Computed values

| formula | symmetry | case | functional | remark | result |
|---|---|---|---|---|---|
| Fr3HI2 | P-3m1, #164 | - | DFT-PBEsol | doubtful | orientationally averaged effective hole mass (harmonic average) 6.151 mₑ |
| AsSeI | P-1, #2 | fixed AsSI cell | DFT (LDA) | - | orientationally averaged effective hole mass (harmonic average) 0.588 mₑ |
| octasulfur monoxide | Pca21, #29 | at 6 GPa | rev-vdW-DF2 | doubtful | orientationally averaged effective hole mass (harmonic average) 1.131 mₑ |
| Be4CdS2Se3 | Imm2, #44 | - | DFT-PBEsol | doubtful | orientationally averaged effective hole mass (harmonic average) 0.514 mₑ |
| ordered Mg0.5Cd0.5S0.5Se0.25Te0.25 | Amm2, #38 | - | DFT (LDA) | - | orientationally averaged effective hole mass (harmonic average) 0.388 mₑ |
| Pd2Ba2TeSeO12 | C2, #5 | - | DFT (LDA) | - | orientationally averaged effective hole mass (harmonic average) 3.186 mₑ |
| MgCa2O2I2 | C2/m, #12 | - | DFT-PBEsol | - | orientationally averaged effective hole mass (harmonic average) 0.722 mₑ; median energy of optical excitations 6.618 eV |
| AlGaSe3 | Cmc21, #36 | +2.4% biaxial strain parallel to (010), zero out-of-plane strain | rev-vdW-DF2 | - | orientationally averaged effective hole mass (harmonic average) 0.423 mₑ; ΔE vs. the undeformed cell 11.19 meV atom⁻¹; mean in-plane stress σ∥ (positive = tensile) 3.148 GPa |
| Ta2AlLaO8 | I-4, #82 | - | DFT-PBEsol | - | orientationally averaged effective hole mass (harmonic average) 1.545 mₑ |
| C2I4O2Pt2 | C2/c, #15 | +1.6% isotropic strain within the (010) plane | r²SCAN+D3(BJ) | doubtful | orientationally averaged effective hole mass (harmonic average) 1.886 mₑ |
| ZnBeSiGeAs4 | C2, #5 | atomic ordering with C2 symmetry | GLLB-SC | - | orientationally averaged effective hole mass (harmonic average) 0.214 mₑ |
| LaFCl2 | R3m, #160 | +1.5% uniaxial deformation along [1-100] | vdW-DF2 | - | orientationally averaged effective hole mass (harmonic average) 1.173 mₑ; ΔE vs. the undeformed cell 1.090 meV atom⁻¹; uniaxial stress (tension positive) 0.986 GPa |
| ordered PbCdS0.5Se1.5 | Cm, #8 | at 4.5 GPa | DFT (r2SCAN) | - | orientationally averaged effective hole mass (harmonic average) 0.474 mₑ |
| InGaAl2BAs5 | Cm | - | DFT-PBEsol | - | orientationally averaged effective hole mass (harmonic average) 0.335 mₑ |
| PtTiHfS6 | Cm, #8 | - | rVV10 | - | orientationally averaged effective hole mass (harmonic average) 0.938 mₑ |
| scheelite strontium tungstate | I41/a, #88 | -3% uniaxial deformation along [110] | AK13 | doubtful | orientationally averaged effective hole mass (harmonic average) 3.014 mₑ |